crystal & case & method & average Ru–O bond length between deposited atoms and the substrate [Å] \\
\hline
(10$\bar{1}$0) surface of hexagonal close-packed ruthenium with one adsorbed oxygen atom per surface cell & terminated with the top layer 0.78 Å above the second layer, surface cell area 92 Å² & r2SCAN & 2.02 \\